Mg4SnTeSe4 (space group No. 8)
functional: vdW-DF2
remark: doubtful
hole mass (harmonic mean over directions): 1.210 m_e